DFT results

1. Mo(cyclo[CCHCHCHCHCH]) adsorbed on Si-terminated hexagonal MoSi2(10-11): rev-vdW-DF2 minimum adsorbate–surface Mo–Si distance 2.50 Å, minimum Mo-Mo bond length between adsorbate and surface 2.85 Å, minimum adsorbate–surface C–Si distance 1.89 Å, max. Mo-C bond length (adsorbate) 2.36 Å, longest C-C bond length in the adsorbate 1.45 Å